DFT results

Crystal, Symmetry, System, Functional, Remark, Result
CsPtO6I, "P312, #149", -, DFT (LDA), -, E_form -1.1 eV atom⁻¹
Heusler-type Mn3Si, -, -, AM05+SOC, doubtful, net spin moment 0.3 μB per atom
GeSi5C2, "Pmm2, #25", under uniaxial strain of +3.6% in the [100] direction, DFT (LDA), -, lowest q = 0 optical phonon frequency ν_opt (minus sign if imaginary) 104.3 cm^-1
WCu5, R32, -, PBEsol+SOC, -, net spin moment 0.1 μB per atom
SrAg2Te2, "I4/mmm, #139", -, DFT (PBEsol), -, E_form -0.7 eV atom⁻¹
CsH2N, P21/m, -, r²SCAN+D4, without LO-TO splitting, highest optical phonon frequency at Γ 3425 cm^-1
CaMgSe2, P4/mmm, -, DFT (LDA), -, V/N 22 Å3/atom
Eu2O2Se, "P-3m1, #164", under uniaxial strain of -3% in the [11-20] direction, PBEsol+U, -, electronic density of states near the Fermi level (within about 0.2 eV) 0.430 states/eV per atom; degree of spin polarisation around E_F 91.98 %; largest on-site spin moment 5.948 Bohr magnetons